1. free-standing (010) nanosheet of β-Ga2O3 (C2/m) containing 10 layers of cations, indexed with a = 12.2 Å, b = 3.0 Å, c = 5.8 Å, O adatoms in a peroxo configuration, 3 per 69 Å² cell on each face: LDA on r2SCAN+rVV10 geometries (remark: not checked against measurements) surface energy (mean of both faces, relative to the crystal and free O2 at 0 K) 1.70 J/m², energy relative to the bulk β (C2/m) phase and free O2 at 0 K 365.8 meV per cation, energy change from the bare film (per O added as a peroxide, taking up O2, negative if favorable) 0.111 eV, magnitude of the difference between its faces' vacuum levels 0.00 eV
2. m-HfO2 (010) slab in vacuum (P21/c, 5 cation layers), bare surfaces: LDA on r2SCAN+rVV10 geometries (remark: not checked against measurements) surface energy (mean of both faces) 1.73 J/m², energy relative to the bulk monoclinic (P21/c) phase 568.5 meV per cation, magnitude of the difference between its faces' vacuum levels 0.00 eV